Calculated properties

With GGA-PBEsol, we obtain for Zn3Sb2O6 [P21/c] (remark: doubtful) a hole effective mass (harmonic mean over directions) of 3.071 m₀.